DFT results

Bi2O2(SO4) (space group C2/c, monoclinic), substitutional Mg on the Bi site, in the growth that favours it most / r²SCAN with HSE06 band edges / formation energy with Fermi level at valence band top (charge +3) 1.60 eV / formation energy with Fermi level at valence band top (charge +2) 0.63 eV / formation energy with Fermi level at valence band top (charge -1) 2.64 eV
Ni2V2O7 (space group C2/m), (110) surface, ending in O over O and Ni / r²SCAN+U / surface energy 0.8 J/m²
Ni3Sn-type Mn3Sn, dilute Al dopant / DFT (r2SCAN) (remark: it replaces Sn) / heat of solution at saturation 0.32 eV / change of volume -7.8 Å³ per solute atom
CdIn2SiAs4(001) surface (space group I-42m, tetragonal), outermost layer a half-occupied layer of In, subsurface 2 As, from the bulk band edges / hybrid DFT (HSE06) / ionization potential 4.9 eV
(V0.25Cr0.75)2WO6 (space group P42/mnm, tetragonal), random-alloy phase / r²SCAN+U / volume 10 Å³ per atom
RuSi4P4 (space group P1, triclinic), Ru vacancy / r²SCAN with HSE06 band edges / zero phonon line (hole capture at charge -1) 1.34 eV / relaxation energy (hole capture at charge -1) 0.15 eV / mean phonon energy (hole capture at charge -1) 33 meV / lower bound on the Huang Rhys factor (hole capture at charge -1) 4.6 / classical barrier to nonradiative capture (hole capture at charge -1) 2.35 eV / emission peak if radiative (hole capture at charge -1) 1.19 eV
Ga4GeSb2Te (space group I-42m), Ga vacancy / r²SCAN+rVV10 with HSE06 band edges / unpaired electrons (charge 0) 1 / unpaired electrons (charge -1) 0.00 / unpaired electrons (charge -2) 1 / unpaired electrons (charge -3) 0.00
Ca3SeS2(10-11) surface (space group P-3m1, trigonal), outermost layer a half-occupied layer of Ca, subsurface S, Ca and Se / DFT (r2SCAN) / surface energy 0.8 J/m²